Calculated properties

amorphous Si3N4 with 4.3 NH2 and 4.3 NH per nm², reaction [C2H3O2]* + Hf(NO3)4 → NO3* + [C2H3O2]Hf(NO3)3 at a full inhibitor layer of acetic acid (bound by AcOH + NH2* → C2H3O2* + NH3; 4.3 per nm²), less one molecule per cell,, 1.16 nm² cell, gas at 10 Pa
functional: transition-state theory on rev-vdW-DF2//r2SCAN+rVV10
remark: not checked against measurements; from a constrained structure, not a true saddle; its edge-sharing tetrahedra may be unusually reactive; one patch of a glass that a learned potential made; the slab has a lower form; with estimated vibrations
log10 of the net rate per site in s⁻¹, ignoring competing reactions (150 °C): -15.4
log10 of the net rate per site in s⁻¹, ignoring competing reactions (250 °C): -13.1
log10 of the net rate per site in s⁻¹, ignoring competing reactions (350 °C): -11.5

amorphous HfO2 with 6.7 OH per nm², reaction O-H* + Hf(NMe2)4 → O-Hf(NMe2)3* + HNMe2 (Hf(NMe2)4 = tetrakis(dimethylamido)hafnium) at a full inhibitor layer of CF3COOH (bound by CF3COOH + OH* → C2O2F3* + H2O; 4.2 per nm²), less one molecule per cell,, 1.19 nm² cell, gas at 10 Pa
functional: transition-state theory on HSE06-D3(BJ)//r2SCAN+rVV10
remark: not checked against measurements; from a constrained structure, not a true saddle; one patch of a glass that a learned potential made; with estimated vibrations
log10 of the net rate per site in s⁻¹, ignoring competing reactions (150 °C): -4.8
log10 of the net rate per site in s⁻¹, ignoring competing reactions (250 °C): -5.0
log10 of the net rate per site in s⁻¹, ignoring competing reactions (350 °C): -5.0